Calculated properties

Q: What does r2SCAN with semicore states give for an O atom (bonded to 2 Ga and 1 Zn at 1.83 to 1.92 Å) in melt-quenched amorphous InGaZnO4 (quench rate 270 K/ps) (defect-free, melt-quenched sample 8) (remark: such values missed their lab check; a learned potential made the glass)?
A: The quadrupole coupling C_Q of ¹⁷O is 4.62 MHz.